r²SCAN+rVV10 run on initially bare GaAs(110), after adsorbing 4.4 HBr per nm², 1.35 nm² cell (remark: from a provisional projection) finished: initial mean ICOHP of intact Ga–As backbonds, surface Ga later bonded to 1 added Br = -5.45 eV, mean ICOHP of the intact Ga–As back bonds after modification, for surface Ga bonded to 1 added Br = -4.96 eV
r²SCAN+rVV10//rev-vdW-DF2 run on SiHCl3 adsorbed on Si-terminated NbSi2(10-12) precovered with 11.7 F per nm², 1.53 nm² cell (remark: the same calculation in rev-vdW-DF2 missed its lab check on clean surfaces; the surface itself rearranges; the layer rearranges into a lower form than its reference; may include a further rebuilding of the surface) finished: chemisorption or physisorption energy (negative if bound) = -0.40 eV
harmonic transition-state theory on RPBE//rev-vdW-DF2 run on the reaction Si3H8* → SiH3SiHSiH3* + H* on Si-terminated Mo3Si(110) precovered with 17.0 O per nm², 1.35 nm² cell (remark: the surface itself rearranges; the layer rearranges into a lower form than its reference; an adsorbed state may be short-lived; it may split as it lands; the layer has a lower arrangement that the search missed; the saddle has no imaginary mode on a rigid slab; counts from the reactant's rearranged layer; the top may be too high, as its layer is in a higher form than the reactant's; the search may have missed a lower arrangement of the layer; may include a further rebuilding of the surface; may be too fast, as any rise to the separated fragments isn't counted; the reactant is unbound in this method, so this means little) finished: 200 °C forward rate constant, log10(k/s⁻¹) = -7.4, 300 °C forward rate constant, log10(k/s⁻¹) = -4.0, 400 °C forward rate constant, log10(k/s⁻¹) = -1.6
rev-vdW-DF2 run on reaction Si3H8* → SiH3SiHSiH3* + H* on Si-terminated IrSi(011) (axes b < a < c) precovered with 2.5 CH2CHCH2 per nm², 1.57 nm² surface supercell (remark: the layer rearranges into a higher form than its reference, and a lower one may exist) finished: Si-H bond length in the transition state (breaking bond) = 1.60 angstrom, TS imaginary mode frequency with a frozen slab (absolute value) = 155 cm-1, total net Bader charge of the adsorbed species in the TS geometry = -0.08 e, ZPVE correction to the forward barrier height = -0.08 eV
LAK with a full core hole on r²SCAN geometries run on a-InGaZnO (In:Ga:Zn = 1:3:2), O atom (neighbours Ga at 1.83 Å (which has 4 O), Ga at 1.89 Å (4 O), Zn at 2.18 Å (5 O), In at 2.50 Å (6 O); 3.86 Å from the defect) at an O vacancy (charge +2; the missing O was bonded to 3 Ga; nearest metals Ga at 1.9 Å, Ga at 2.1 Å, Ga at 2.4 Å, Ga at 3.3 Å and Ga at 3.3 Å), broadening of 1 eV, energy axis shifted so the ZnO peak matches experiment (remark: such values missed their lab check; a learned potential made the glass; includes a lasting rearrangement of the glass) finished: O K-edge XANES onset energy at σ = 0.25 Mb = 532.44 eV, intensity-weighted mean energy of the O K-edge absorption (528–548 eV) = 538.32 eV, 1st peak energy in O K-XANES (of 3 peaks) = 534.4 eV, photon energy of O K-edge absorption peak 2 of 3 = 537.1 eV, O K-edge absorption peak energy (3rd of 3 peaks) = 540.6 eV
DD-RSH-CAM run on ferroelectric LiTaO3, Li-site Au (remark: spin-orbit coupling matters here, and is left out; less sure for a partly filled d or f shell; a charge may not be stable) finished: trap level E_t − E_v (4+/3+) = 2.27 eV, trap depth E_c − E_t (4+/3+) = 4.27 eV, trap level E_t − E_v (3+/2+) = 2.40 eV, trap depth E_c − E_t (3+/2+) = 4.14 eV
RPBE//rev-vdW-DF2 run on the reaction RuCl2(CO)3* + Al* → RuCl(CO)3* + AlCl* on Ru(0001) precovered with 13.2 Al per nm², 1.59 nm² cell (remark: an adsorbed state may be short-lived; it may split as it lands; the surface itself rearranges; the search may have missed a lower arrangement of the layer; only an estimate, as no saddle converged) finished: E_TS − E_IS, with the reactants adsorbed separately as the initial state = 0.02 eV
transition-state theory on RPBE//r²SCAN+rVV10 run on bare α-Al2O3(0001), reaction SiH4 → SiH3* + H* (dissociative adsorption), 1.37 nm² surface cell (remark: r2SCAN+rVV10 missed its lab check on barriers; other bonds change too) finished: log10 reaction rate (s⁻¹ per free site, from the gas, 1 Torr, 100 °C) = -4.9, log10 reaction rate (s⁻¹ per free site, from the gas, 1 Torr, 200 °C) = -3.4, log10 reaction rate (s⁻¹ per free site, from the gas, 1 Torr, 300 °C) = -2.5, log10 reaction rate (s⁻¹ per free site, from the gas, 1 Torr, 400 °C) = -1.8
HSE06 ΔSCF on r²SCAN geometries run on amorphous ternary oxide containing indium and gallium in a mole ratio of 2 to 1, O atom (of those within 4 Å) whose 1s level changes most at an O vacancy holding one H (charge -1; with two electrons trapped on metals) (remark: not checked against measurements; a learned potential made the glass; without the cell's charged background, about 0.2 eV higher per unit of positive charge; most sites may ionize in a larger cell; some sites aren't minima in HSE06; some sites include a lasting rearrangement of the glass; most sites are probably less stable than at charge +1) finished: mean O 1s binding-energy shift of the 5 sites coordinated by 1 In and 2 Ga, referenced to the mean for O in the defect-free film = 0.02 eV
r2SCAN meta-GGA run on a-InGaZnO (In:Ga:Zn = 10:1:1), In atom (bonded to 6 O; 3.88 Å from the defect) at interstitial H (charge -1; as H on metal; nearest metals In at 1.7 Å, In at 2.0 Å, In at 3.1 Å, In at 3.5 Å and Ga at 3.7 Å) (remark: not checked against measurements; a learned potential made the glass; usually not the lowest form at this charge; without the cell's charged background, about 0.2 eV higher per unit of positive charge; with the core hole its sign may differ) finished: ΔE_B(In 1s, initial state) with respect to the pristine-film In average = 0.69 eV, In 1s binding energy shift in the initial-state approximation, relative to the same atom without the defect = -0.07 eV
rev-vdW-DF2 run on the reaction SiF4* → SiF3* + F* on Si-terminated ZrSi2(021) (axes c < a < b) (remark: DFT didn't follow the whole path) finished: F-Si bond length in the transition state (breaking bond) = 1.73 angstrom, TS imaginary mode frequency with a frozen slab (absolute value) = 54 cm-1, total net Bader charge of the adsorbed species in the TS geometry = -0.45 e, ZPVE correction to the forward barrier height = -0.04 eV
HSE06 hybrid DFT run on a Ga vacancy near the interface of Si3N4 on the polar faces of Al0.25Ga0.75N, 3.2 Å into the Al0.25Ga0.75N from interface 1, the metal face, (0001), of Al0.25Ga0.75N against Si3N4, at a site bonded to 4 N (remark: one site in one model; a metastable level; the defect moves or rebonds away from this site; includes a wider rearrangement of the stack; this method missed its lab check) finished: +3/+2 CTL relative to the Al0.25Ga0.75N VBM = 1.14 eV, (+3/+2) charge transition level below the CBM of Al0.25Ga0.75N = 2.58 eV, +3/+2 trap level above the valence band edge of amorphous Si3N4 = 0.36 eV, E_c − E(+3/+2), amorphous Si3N4 = 4.08 eV
B3LYP-D4/C-PCM run on the aqueous cleavage of the Ge-Ge bond of GeH2(GeH3)-GeH3 (a cluster model of germanium) by F⁻, 6 further explicit waters, etchant at 1 mol/L, direct path with no adduct (remark: this method missed its lab check; ωB97M-V's barriers for Ge and SiGe are far above those from measured etch rates) finished: free-energy increase ΔG at 25 °C between the two states identified by ωB97M-V as setting the barrier = 154.7 kJ mol⁻¹
HISS run on Ga_Si near the SiO2/Al0.25Ga0.75N polar-face interfaces, 2.0 Å into the amorphous SiO2 from interface 2, the N face, (000-1), of Al0.25Ga0.75N against SiO2, at a site bonded to 1 N + 3 O, Fermi level at the VBM of Al0.25Ga0.75N, against α-Ga and Si (remark: one site in one model; a hybrid's energy for a metal is a doubtful reference; not checked against measurements) finished: E_form(q = 0) = 4.18 eV, E_form(q = -1) = 5.91 eV
r2SCAN meta-GGA run on amorphous In-Ga-Zn oxide (In:Ga:Zn = 3:1:1), In atom (neighbours O at 2.08, 2.15, 2.16, 2.23 and 2.30 Å; H at 1.97 Å; nearest metal Ga at 3.06 Å; 1.97 Å from the defect) at an O vacancy holding one H (charge +1; as H on metal; the missing O was bonded to 3 In; nearest metals In at 2.0 Å, In at 2.1 Å, In at 2.3 Å, Zn at 2.8 Å and Ga at 3.3 Å) (remark: such values missed their lab check, which had only other elements; a learned potential made the glass; includes a lasting rearrangement of the glass) finished: ¹¹⁵In quadrupolar coupling constant C_Q = 129 MHz, EFG tensor asymmetry = 0.38
rev-vdW-DF2 run on ZrHI3_ads + H_ads → ZrI3_ads + H2_ads on the Al-terminated D023-ZrAl3(110) surface (remark: the saddle is only one stage's, and another may be higher; a lower path, on which other bonds change too, may exist; DFT didn't follow the whole path) finished: Zr-H bond length in the transition state (breaking bond) = 2.73 angstrom, H···H distance in the TS, forming bond = 0.76 angstrom, TS imaginary mode frequency with a frozen slab (absolute value) = 237 cm-1, total net Bader charge of the adsorbed species in the TS geometry = -0.65 e, ZPVE correction to the forward barrier height = -0.02 eV
HSE06 on r²SCAN geometries run on amorphous ternary oxide containing indium and gallium in a mole ratio of 1 to 5, O atom (bonded to 2 In and 1 Ga; 2.77 Å from the defect) at an O vacancy holding two H (charge 0; as two H on metals; the missing O was bonded to 3 Ga; nearest metals Ga at 2.0 Å, Ga at 2.1 Å, Ga at 2.5 Å, Ga at 3.4 Å and In at 3.5 Å) (remark: such values missed their lab check; a learned potential made the glass; the sign means little, as η is near 1) finished: C_Q(¹⁷O) = 5.14 MHz
r2SCAN meta-GGA run on Ga2O3 in the amorphous phase, Ga atom (bonded to 5 O; to 4 O without the defect; 3.79 Å from the defect) at an O vacancy with one H 3.0 Å away (charge -1; as H on metal; the missing O was bonded to 3 Ga; the metals nearest to the vacant site are Ga at 1.5 Å, Ga at 1.8 Å, Ga at 2.3 Å, Ga at 3.2 Å and Ga at 3.5 Å) (remark: not checked against measurements; a learned potential made the glass; metals trap two of the electrons; without the cell's charged background, about 0.2 eV higher per unit of positive charge; with the core hole its sign may differ) finished: ΔE_B(Ga 1s, initial state) with respect to the pristine-film Ga average = -0.23 eV, Ga 1s binding energy shift in the initial-state approximation, relative to the same atom without the defect = -0.28 eV
rev-vdW-DF2 run on α-cristobalite SiO2(101) surface with 4.9 single silanol groups per nm², band of the O-H stretch of weakly hydrogen-bonded OH bonded to Hf (one mode per cell) at the reacting site after the step O-Hf(C5H5)(NMe2)(OH)* + H2O → O-Hf(C5H5)(OH)2* + HNMe2 (earlier: HfCp(NMe2)3 binds at O-H and loses NMe2 as HNMe2, then H2O replaces the grafted group's NMe2 with OH, releasing HNMe2), 1.6 nm² supercell (remark: the product may have lower forms) finished: d_avg of the bonds involved in the stretching mode = 0.979 angstrom
r2SCAN meta-GGA run on amorphous In-Ga oxide (In:Ga = 1:2), Ga atom (bonded to 5 O; 2.52 Å from the defect) at an O vacancy (charge +2; the missing O was bonded to 3 In and 1 Ga; nearest metals In at 2.3 Å, In at 2.3 Å, Ga at 2.5 Å, In at 2.9 Å and Ga at 3.6 Å) (remark: not checked against measurements; a learned potential made the glass; includes a lasting rearrangement of the glass; without the cell's charged background, about 0.2 eV higher per unit of positive charge; with the core hole its sign may differ) finished: ΔE_B(Ga 1s, initial state) with respect to the pristine-film Ga average = -0.09 eV, Ga 1s binding energy shift in the initial-state approximation, relative to the same atom without the defect = 0.12 eV
rev-vdW-DF2 run on a 6-atom Pd cluster on bare wurtzite ZnO(10-10), unreacted with the surface (remark: the same calculation in r2SCAN+rVV10 missed its lab check) finished: total energy difference, heaped or upright configuration minus flat-lying configuration = -0.26 eV
HSE06 hybrid DFT run on rutile GeO2, oxygen divacancy, charge +1, spin 1/2, about C2h symmetry, nucleus: O with 3 Ge at 1.86 to 1.87 Å, 1.86 Å from the atom with the most spin, mean of 2 alike finished: ¹⁷O Fermi contact term = -45.7 MHz, axial component of the ¹⁷O hyperfine tensor, (A∥ − A_iso)/2 = -7.22 MHz, nuclear quadrupole coupling constant of ¹⁷O = 7.79 MHz, asymmetry parameter of the electric-field-gradient (EFG) tensor = 0.08, atomic spin population (Voronoi partitioning) = 0.045 electrons, l = 0 projected spin population in the atom's PAW sphere = 0.005 electrons
HSE06 hybrid DFT run on trigonal Te (space group P3121), interstitial N (remark: an unsure finite-size correction; a lower state may be missing; this method missed its lab check on levels) finished: E_ZPL (electron capture, initial charge 0) = 0.33 eV
G0W0@ωB97X-D3(BJ)//ωB97X-D3(BJ) run on gaseous AlH(NMe2)2, name: bis(dimethylamido)hydridoaluminium finished: binding energy of the occupied level numbered 1 from the HOMO, degenerate sets counted once = 8.3 eV
r2SCAN meta-GGA run on IrAl(110)/α-quartz SiO2(0001) CSL heterointerface (O-terminated SiO2) with interstitial N, area per solute 1.27 nm², supercell with 10:6 surface cells, rotation angle 0°, in-plane strains in SiO2 of 1.4% and -0.6% (remark: this method missed its lab check; an idealized interface, with no sites tried inside the SiO2; the partner has distorted; the host has moments that may be an artifact; the conductor would break within itself first; the fracture surfaces are metastable; the bare oxygen-rich face may have a lower form) finished: change in Griffith work of interfacial separation per solute atom (Rice-Wang, negative if embrittling), solute on the IrAl fracture surface = -0.82 eV, ΔW_sep (solute on the IrAl fracture surface) = -0.10 J/m²
r²SCAN+rVV10//rev-vdW-DF2 run on the reaction Hf(NH2)Br4* → Hf(HBr)(NH)Br3* on Hf/N-terminated HfN(100) (remark: this method puts whole depositions too far uphill) finished: energy of reaction with all species adsorbed separately = 1.83 eV
r2SCAN meta-GGA run on InGaZnO4 in the amorphous phase, O atom (bonded to 1 Ga and 3 Zn; 3.20 Å from the defect) at an O vacancy with one H 3.5 Å away (charge -1; as H on metal; the missing O was bonded to 3 In and 1 Zn; the metals nearest to the vacant site are Zn at 1.5 Å, Zn at 1.7 Å, Zn at 1.8 Å, Zn at 2.4 Å and Zn at 3.2 Å) (remark: not checked against measurements; a learned potential made the glass; metals trap two of the electrons, and in HSE06 such forms are almost never as stable as charge +1; includes a lasting rearrangement of the glass; without the cell's charged background, about 0.2 eV higher per unit of positive charge; with the core hole its sign may differ) finished: ΔE_B(O 1s, initial state) with respect to the pristine-film O average = 0.35 eV, O 1s binding energy shift in the initial-state approximation, relative to the same atom without the defect = -0.09 eV
r²SCAN on HSE06 geometries run on diamond cubic Si, complex of a substitutional Zn dopant and the Li interstitial, charge 0, spin 1/2, about C1 symmetry, nucleus: Zn with 4 Si at 2.31 to 2.50 Å and 1 Li at 2.38 Å, part of the defect, 2.5 Å from the atom with the most spin (remark: probably depends on the cell's size; the isotropic part lacks core polarization) finished: ⁶⁷Zn isotropic hyperfine interaction A_iso = -7.06 MHz, ⁶⁷Zn anisotropic hyperfine constant b (A∥ = a + 2b) = 6.01 MHz
HSE06 hybrid DFT run on sinoite (Si2N2O), Si-site Cu, μ_tot(q = 0) = 3 μB, μ_tot(q = -1) = 2 μB (remark: such energies were too low in their lab check) finished: vertical luminescence energy for conduction-band electron capture, initial defect charge 0 = 4.67 eV, vertical optical transition energy for electron ionization at q = -1 = 6.08 eV, vertical emission energy for radiative hole capture at charge state -1 = 0.51 eV, vertical photoionization energy for hole emission from charge state 0 = 1.93 eV
HSE06 hybrid DFT run on ZnTe (space group No. 216), Pt interstitial (remark: a lower state may be missing; this method missed its lab check on levels) finished: E_ZPL (electron capture, initial charge +1) = 2.11 eV, lattice relaxation energy for electron capture by the +1 charge state = 0.16 eV, average vibrational quantum for electron capture by a centre of charge +1 = 19 meV, Huang–Rhys factor S (lower bound, electron capture, q = +1) = 8.4, configuration-coordinate crossing-point barrier for electron capture by the +1 charge state = 5.80 eV, PL band maximum ħω_max for radiative capture of a CBM electron in charge state +1 = 1.95 eV
HSE06 hybrid DFT run on baddeleyite (ZrO2), complex of O-site N and Zr-site Sc, lowest-energy structure taken separately for each charge (remark: the spin is unsure; not checked against measurements) finished: ΔV_rel (q = +2, E_F = E_V) = 1.4 Å³, charge-state +2 relaxation volume, Fermi level pinned to the conduction band edge = 0.3 Å³, strain derivative of the defect formation energy, dE_f/dε, for biaxial tension in the (001) plane, q = +2, E_F at the VBM = 11 meV/%, strain derivative of the defect formation energy under uniaxial tension along [100], charge state +2, Fermi level at the VBM = -14 meV/%
r²SCAN+rVV10 run on clean (100)-oriented TiN surface, C atom (in CH3; bonded to 3 H, and to Ti of the surface) of the adsorbed product of the step GaMe3 → GaMe2* + Me*, areal coverage of 0.86 per square nanometer (remark: the program warned about the relaxation's electronic state; the product may have lower forms) finished: length of the C–H bond = 1.10 angstrom, C(adsorbate)-Ti(surface) bond distance = 2.15 angstrom, vertical distance above the highest heavy atom of the adsorbate-free surface = 2.3 angstrom